Calculated properties

crystal  space group  case  method  result
Ti2MoPd  Fm-3m  neutral Pd vacancy, 32-atom cell  DFT (r2SCAN)  mean outward shift of the defect site's first shell of neighbours -0.082 Å; largest shift of a host atom 0.082 Å
Ca4H3F5  Pm  -  hybrid DFT (HSE06)  density 2.912 g/cm³; mean distance to the nearest neighbour 2.303 Å; lattice constant a 5.943 Å; lattice constant b 3.573 Å; lattice constant c 6.937 Å; β of the conventional cell 90.14 °
YPt2Ge  Pnma  (110) surface, 7.6 Å film  hybrid DFT (HSE06)  density of states within about 0.2 eV of the Fermi level 0.336 states/eV per atom
Fe₄Rh₅Cu (101)  P4/mmm, No. 123  thickness t = 5.8 Å  DFT (r2SCAN)  work function 4.1 eV